First-principles data

In4Ga4SbAs3Bi4 in R3m was studied in PBE+D3 (remark: doubtful: it includes the strain energy of another functional's geometry), where its energy of mixing from InGaSbBi and InGaAsBi in the R3m structure equals -2.074 meV/atom.